compound  space group  case  experiment  method  remark  result
Al2O3  P63/mmc  (10-10) surface, 5.2 Å film  Al2O3 (amorphous): electron affinity 3 eV  sX-LDA  -  E$_{vac}$ − E$_{CBM}$ 3.39 eV
Ag$_3$NbS$_4$  P$\bar{4}$3m, cubic  -  -  Hartree-Fock  -  calculated max. energy gap near E$_F$ 8.682 eV; calculated HOMO-LUMO gap 8.682 eV
(11$\bar{2}$0) Cr$_2$Mn surface  P$\bar{3}$m1, trigonal  d$_{slab}$ = 9.8 Å  -  r²SCAN+rVV10  -  electron work function 5.07 eV
Ga$_6$AlAs$_4$Sb$_3$  P1, triclinic  point defect $\mathrm{V_{Ga}}^{0}$ (site 6 of 6), supercell size: 28 atoms, reference: pure elements  -  GGA-PBEsol  -  defect formation energy 2.35 eV
InGa5Se5S  Cm  neutral Ga vacancy (site 2 of 5), 36-atom cell  -  HSE06+D3(BJ)  -  calculated max. energy gap near E$_F$ 1.540 eV; calculated HOMO-LUMO gap 0.000 eV
Rh$_2$NiAl$_3$  P4/mmm, tetragonal  -  -  r²SCAN  -  incompressibility 201 GPa
tetragonal strontium titanate  I4/mcm, tetragonal  point defect $\mathrm{Sr_{Ti}}^{0}$, supercell of 40 atoms  -  GGA-PBEsol  -  total spin magnetic moment of the cell 2 μB; maximum local spin moment 0.414 μB
ordered Zr$_{0.5}$Ti$_{0.5}$Se$_2$  P2/m, monoclinic  point defect $\mathrm{Al_{Zr}}$, on 1 of 4 sublattice sites  -  HSE06+D3(BJ)  doubtful: it includes the strain energy of another functional's geometry  ΔE$_{sub}$ 2.80 eV
ZrTiF6  R-3m  Sc substituting for Zr, 1 in 4  -  r²SCAN  -  average DOS within approximately ±0.4 eV of the Fermi level 0.295 states/eV per atom; total spin magnetic moment of the cell 0.000 μB; maximum local spin moment 1.387 μB
(11$\bar{2}$0) BaInTeO$_6$ surface  P312, trigonal  d$_{slab}$ = 8.2 Å  -  MS0  doubtful: it includes the strain energy of another functional's geometry  surface energy per unit area 0.95 J/m2
RuRh2Co2Al5  Cm  -  -  r²SCAN+rVV10  -  average DOS within approximately ±0.2 eV of the Fermi level 0.174 states/eV per atom
ordered Ti$_3$Fe$_2$Al$_{0.5}$In$_{0.5}$  I4/mmm, tetragonal  -  -  r²SCAN  -  average DOS within approximately ±0.4 eV of the Fermi level 0.613 states/eV per atom; mixing energy relative to Ti$_3$Fe$_2$Al and Ti$_3$Fe$_2$In in the P4/mmm structure 11.69 meV atom⁻¹
Cd2Zn5S5Se2  R3m  neutral Zn vacancy (site 1 of 5), 42-atom cell  -  GGA-PBEsol  doubtful: the moment doesn't fit the electron count, so bands are partly filled on this k-mesh  total spin magnetic moment of the cell 0.916 μB; maximum local spin moment 0.099 μB
(11$\bar{2}$0) RuPt surface  P$\bar{6}$m2, hexagonal  d$_{slab}$ = 6.9 Å  -  SevenNet-l3i5 (machine-learned potential)  -  surface energy per unit area 1.76 J/m2
AgIn$_8$  I4/mmm, tetragonal  -  -  GGA-PBEsol  -  cell volume per atom 24.2 Å3/atom
α-CsReO4  I41/amd  (001) surface, 7.3 Å film  -  GGA-PBEsol  -  surface energy per unit area 0.12 J/m2
Mg5Zn2O7  Immm  -  -  GGA-PBEsol  -  calculated max. energy gap near E$_F$ 2.932 eV; calculated HOMO-LUMO gap 2.932 eV
(010) SrMn$_2$F$_6$ surface  C2/m, monoclinic  d$_{slab}$ = 8.1 Å  -  r²SCAN+rVV10  not the ground state  calculated bandgap 2.75 eV
Pd3AuSn2Sb6  R-3  neutral Pd-on-Sn antisite, 24-atom cell  -  r²SCAN  -  average outward movement of the atoms coordinating the defect site -0.316 Å; largest atomic shift in the host crystal 1.348 Å
(001) YZr$_2$Ga surface  Cmcm, orthorhombic  d$_{slab}$ = 8.3 Å  -  GGA-PBEsol  -  average DOS within approximately ±0.2 eV of the Fermi level 1.212 states/eV per atom
(100) CaHOF surface  Pmn2$_1$, orthorhombic  d$_{slab}$ = 8.8 Å  -  GGA-PBEsol  -  surface energy per unit area 0.82 J/m2
TiPdNiSn  F$\bar{4}$3m, cubic  point defect $\mathrm{V_{Pd}}^{0}$, supercell of 32 atoms  -  GGA-PBEsol  -  average DOS within approximately ±0.4 eV of the Fermi level 0.674 states/eV per atom
ScCu$_5$  F$\bar{4}$3m, cubic  -  -  LDA (VWN)  -  average DOS within approximately ±0.4 eV of the Fermi level 0.537 states/eV per atom
CaCu2O3  Pmmn  Rh substituting for Cu, 12.5% Rh  -  LDA+U  -  average DOS within approximately ±0.4 eV of the Fermi level 0.456 states/eV per atom
(010) ZrCoSi surface  P2$_1$/m, monoclinic  d$_{slab}$ = 7.5 Å  -  DFT-LDA  -  average DOS within approximately ±0.2 eV of the Fermi level 0.836 states/eV per atom
Rh2Ni3  R-3m  -  -  r²SCAN  -  average DOS within approximately ±0.2 eV of the Fermi level 0.971 states/eV per atom; spin polarization around the Fermi energy -58.06 %; maximum local spin moment 0.975 μB
Ca3Ag2F8  P2/m  (100) surface, 13.3 Å film  -  HSE  -  calculated bandgap 3.76 eV
MnFe$_3$Co$_4$Ni$_8$  Pmm2, orthorhombic  point defect $\mathrm{Cu_{Ni}}$ (site 1 of 8), 12.5% Cu doping  -  DFT-LDA  -  average DOS within approximately ±0.4 eV of the Fermi level 1.081 states/eV per atom; spin polarization around the Fermi energy -16.96 %; total spin magnetic moment of the cell 20.77 μB; maximum local spin moment 2.945 μB
ordered RhGa$_{0.25}$Al$_{0.75}$  P4/mmm, tetragonal  -  -  r²SCAN  -  length of lattice vector a 4.218 Å; unit cell dimension c 5.968 Å
PbCd$_3$Se$_4$  I$\bar{4}$2m, tetragonal  -  -  r²SCAN  -  incompressibility 46 GPa
HfTi$_2$S$_6$  C2/m, monoclinic  -  -  r²SCAN0  -  calculated bandgap 1.80 eV
(11$\bar{2}$0) Mg$_4$IrPtSi$_2$ surface  P$\bar{6}$m2, hexagonal  d$_{slab}$ = 8.4 Å  -  DFT-LDA  -  calculated bandgap 0.00 eV